[HISS] SrCaHgP₂ [Cmc2₁]: theoretical largest gap near EF = 1.468 eV, theoretical ε(lowest unoccupied) − ε(highest occupied) = 1.468 eV
[MS-B86bl] Sr₂OTe [Cmcm], (110) face, 4.1 Å slab: theoretical band gap = 2.24 eV
[r²SCAN] Mg₂PdAu₄Zn [P4/mmm], neutral Pd-on-Au antisite defect, 32-atom simulation cell: density of states within about 0.4 eV of the Fermi energy = 0.296 states/eV per atom
[r²SCAN] Co₃Cu, (11-20) film, parent-cubic {110} orientation, thickness of about 7 Å, with replacement of the outermost copper by platinum: theoretical band gap = 0.00 eV
[PET-MAD-S 1.6 (machine-learned potential)] Sn₇Si₉ [Cm], Al at the Si position (site 3 of 9), substitution level 1/27: ΔE_sub = 0.37 eV
[LDA] TiP₂S₆ [R3], neutral Ti vacancy, relative to the pure elements, supercell of 36 atoms (remark: doubtful: it includes the strain energy of another functional's geometry): energy of formation = 8.31 eV
[HSE06] Mg₅MnPt₆ [Immm], (001) face, 6.2 Å slab: spin polarization near the Fermi level = 13.09 %, maximum local spin moment = 4.330 μB
[HSE06] La₅AlSe₈ [I4̄] (remark: doubtful): theoretical largest gap near EF = 1.072 eV
[r²SCAN] chalcopyrite ZnSnP2 [I-42d], Ta substituting for Sn, 1 in 8: unit-cell parameter a = 5.635 Å, c lattice constant = 11.32 Å, average of the 4 shortest interatomic distances from the doping site = 2.418 Å, relative variation of the volume per atom = -0.503 %
[r²SCAN] Ti3Nb3Co7 [R3m], neutral Co-on-Ti antisite (site 2 of 3), 52-atom cell (remark: doubtful): density of states within about 0.4 eV of the Fermi energy = 1.013 states/eV per atom, spin polarization near the Fermi level = -19.46 %, total spin moment per cell = 31.66 μB, maximum local spin moment = 1.807 μB
[HSE06+D3] digallium pentatelluride (Ga₂Te₅) [C2/m], sheet, 1-layer-thick film: average nearest-neighbour interatomic distance = 2.657 Å, out-of-plane distance between the outermost atoms = 4.030 Å, unit-cell parameter a = 4.143 Å, lattice parameter b = 16.21 Å
[LDA] Na₂HSI [P2₁/m], Cl at the S position, substitution level 1/8 (remark: doubtful: differences from other cells or methods may come from unequal k-meshes, smearings or other settings): maximum local spin moment = 0.253 μB
[r²SCAN] TiTaFeCo [F4̄3m], (110) face, 8.4 Å slab (remark: doubtful): average nearest-neighbour interatomic distance = 2.509 Å, distance between the top and bottom atomic planes of the slab = 6.546 Å, shortest nearest-neighbor distance = 2.408 Å
[r²SCAN] MnAu₃, (0001) film, ~9 Å thick (remark: not the ground state): maximum local spin moment = 4.516 μB
[WC] Ga₂GeTe [I4̄2d], (110) face, 16.8 Å slab: ionization potential (IP) = 4.51 eV
[MACE-MPA-0 (machine-learned potential)] fluorite-type PtSn2 [Fm-3m], Mo substituting for Sn, 1 in 16: ΔE_sub = 1.50 eV
[HSE06] Zr₅Si₂As [Fmmm], neutral As vacancy, 32-atom simulation cell: density of states within about 0.4 eV of the Fermi energy = 0.702 states/eV per atom
[r²SCAN] stannite-type Cu₂CdSnTe₄, Bi at the Cd position, substitution level 1/4 (remark: doubtful): c lattice constant = 12.48 Å, relative variation of the volume per atom = 2.388 %
[PET-OMat-S (machine-learned potential)] RbHg2F5 [Immm], neutral Li interstitial, 32-atom cell, from the pure elements: energy of formation = -3.46 eV
[GGA-PBEsol] In₃Te₂ [R3̄m]: unit-cell parameter a = 4.318 Å, c lattice constant = 27.57 Å, ρ = 6.711 g cm⁻³, average nearest-neighbour interatomic distance = 3.053 Å, shortest nearest-neighbor distance = 3.031 Å
[r²SCAN] SrY4In5 [P4/mmm], (110) surface, 10.6 Å film: average nearest-neighbour interatomic distance = 3.239 Å, distance between the top and bottom atomic planes of the slab = 8.919 Å, shortest nearest-neighbor distance = 3.159 Å
[GGA-PBEsol] NiTa2O6 [P42/mnm], Ag substituting for Ni, 1 in 4 (remark: doubtful: the cell isn't fully relaxed): total spin moment per cell = 6.531 μB, maximum local spin moment = 1.586 μB
[WC] GaAl2P3 [P3m1]: theoretical largest gap near EF = 1.538 eV, theoretical ε(lowest unoccupied) − ε(highest occupied) = 1.538 eV
[GGA-PBEsol] Co₂AgAl₄ [R3m], (112̄0) face, 7.0 Å slab: theoretical band gap = 0.00 eV
[GGA-PBEsol] GaAl₅ [P3̄m1], neutral Al-on-Ga antisite defect, supercell size: 24 atoms, chemical potential limit: Ga-rich: energy of formation = -0.01 eV
[LDA (VWN)] LaCoPdP₂, (110) film, film thickness ca. 8 Å, Miller indices {100} referred to the underlying tetragonal lattice: density of states within about 0.2 eV of the Fermi energy = 0.649 states/eV per atom
[OFR2] Ag₂MoBr₆ [R3̄] (remark: doubtful: it includes the strain energy of another functional's geometry): E_f = -0.66 eV per atom
[HSE06] NbRh₄Al₅ [P4/mmm], (110) face, 4.2 Å slab: theoretical band gap = 0.00 eV
[r²SCAN] Cs₂AgBi [Cmcm]: unit-cell parameter a = 11.84 Å, lattice parameter b = 8.559 Å, c lattice constant = 7.029 Å, ρ = 5.433 g cm⁻³, average nearest-neighbour interatomic distance = 3.347 Å, average distance d_avg from Ag to the 2 nearest atoms = 2.776 Å
[GGA-PBEsol] ZrTiCu [P4/nmm], Ag at the Ti position, substitution level 1/8: density of states within about 0.4 eV of the Fermi energy = 0.944 states/eV per atom
[LDA] kyanite (Al₂SiO₅), In at the Al position (site 2 of 4), substitution level 1/8: theoretical largest gap near EF = 4.850 eV, theoretical ε(lowest unoccupied) − ε(highest occupied) = 4.850 eV [experiment: undoped Al2SiO5 (kyanite, P-1): band gap 9.4 eV (300 K, normal-incidence specular reflectance)]
[r²SCAN] YCu4Zn2 [I4/mmm], (100) surface, 12.7 Å film: average nearest-neighbour interatomic distance = 2.475 Å, distance between the top and bottom atomic planes of the slab = 11.78 Å, shortest nearest-neighbor distance = 2.370 Å